Calculated properties

We ran r²SCAN on Sn3AgPd5 in P63/mcm, no. 193 and found that its formation enthalpy is -0.44 eV atom⁻¹.

When GaY3O in Pnma, no. 62 is calculated with r²SCAN, the formation enthalpy is -1.55 eV atom⁻¹.

When alpha-cesium chloride in Pm-3m, no. 221 (no spin) is calculated with r²SCAN, the formation enthalpy is -2.24 eV atom⁻¹. Experiment gives CsCl (B2, Pm-3m) a formation enthalpy of -432.9 kJ/mol, or -2.243 eV/atom (298 K).

When W2Si in Fddd, no. 70 is calculated with r2SCAN-L, the formation enthalpy is -0.09 eV atom⁻¹.